{"compound": "clean W(110)", "system": "reaction Hf(NEtMe)4 → Hf(NEtMe)3* + NEtMe* (Hf(NEtMe)4 = tetrakis(ethylmethylamido)hafnium) at a full inhibitor layer of (dimethylamino)trimethylsilane (bound by SiMe3(NMe2) → SiC5H14N* + ½ H2; 2.0 per nm²), 1.48 nm² cell", "method": "r2SCAN+rVV10", "remark": "the inhibitors move aside, over an unknown barrier", "Bader charge on the reacting W atom in the transition state [e]": 0.31, "Bader charge on the reacting Hf atom in the transition state [e]": 2.35, "Bader charge on the reacting N atom in the transition state [e]": -1.17}